With r2SCAN+D3(BJ), we obtain for a sheet of SnGeTe3Se (remark: doubtful: it includes the strain energy of another functional's geometry) a mixing enthalpy ΔH_mix with respect to SnGeSe4 and SnGeTe4 in the same 2D structure of 24.14 meV per atom.